In0.3125Al0.3125Ga0.375P/In0.375Ga0.625P on GaAs(001) by HSE06 + spin-orbit coupling => band offset CBM(second layer) − CBM(first layer) 0.0515 eV, band offset VBM(first layer) − VBM(second layer) -0.145 eV, calculated band gap of the first layer 2.04 eV, calculated band gap of the second layer 1.95 eV
In$_{0.625}$Ga$_{0.375}$As$_{0.1875}$P$_{0.8125}$/GaAs heterojunction, coherently strained to (001)-oriented GaAs by HSE06 + spin-orbit coupling => band offset CBM(second layer) − CBM(first layer) 0.0538 eV, band offset VBM(first layer) − VBM(second layer) -0.255 eV, calculated band gap of the first layer 1.51 eV, calculated band gap of the second layer 1.30 eV
β-Ga$_{0.75}$Al$_{1.25}$O$_{3}$/β-AlGaO$_{3}$ heterojunction, coherently strained to (010)-oriented β-Ga$_{2}$O$_{3}$ by a dielectric-dependent hybrid + spin-orbit coupling => band offset CBM(second layer) − CBM(first layer) -0.187 eV, calculated band gap of the first layer 6.37 eV, calculated band gap of the second layer 6.12 eV
Si0.25Ge0.75/Si0.875Sn0.125 on Si(001) by HSE06 + spin-orbit coupling => band offset CBM(second layer) − CBM(first layer) -0.301 eV, band offset VBM(first layer) − VBM(second layer) 0.292 eV, calculated band gap of the first layer 0.608 eV, calculated band gap of the second layer 0.600 eV